Formula, Symmetry, Theory, Result
C24H26Cd2N4O10, "P-1, #2", hybrid DFT (HSE06), "computed smallest direct band-gap energy Eg,dir 4.60 eV; computed E_gap with SO coupling 4.57 eV"
C18H16MnN5O4, P-1, r2SCAN+rVV10, "computed smallest direct band-gap energy Eg,dir 1.79 eV"
CaSiTeO6, "P312, #149", hybrid DFT (HSE06), "computed smallest direct band-gap energy Eg,dir 5.73 eV; computed E_gap with SO coupling 5.47 eV; computed minimum direct band gap with spin-orbit coupling 5.73 eV"
Na2TeBr6, "R-3, #148", hybrid DFT (HSE06), "computed smallest direct band-gap energy Eg,dir 3.37 eV; computed E_gap with SO coupling 2.92 eV; computed minimum direct band gap with spin-orbit coupling 3.09 eV"